carbon ad-atom on a single freestanding sheet of 2H-phase MoS₂; r²SCAN+rVV10 (remark: the same atoms are lower as another defect; not checked against measurements); formation energy when neutral (from graphite): 5.43 eV
W on S's site beside a vacancy of S across the layer in free-standing monolayer 2H-WS₂; rev-vdW-DF2 (remark: not checked against measurements); formation energy when neutral (from bcc W and α-S): 9.27 eV; formation energy when neutral (W-rich): 6.78 eV; formation energy when neutral (S-rich): 11.76 eV
Sn_B–H_ad complex in free-standing monolayer h-BN; rev-vdW-DF2 (remark: depends on the cell's size; not checked against measurements); formation energy when neutral (from α-Sn, H2 gas and α-B): 4.02 eV
CN on Se's site in free-standing monolayer 2H-WSe2; HSE06 (remark: not checked against measurements); formation energy when neutral (from graphite, N2 gas and solid Se): 3.59 eV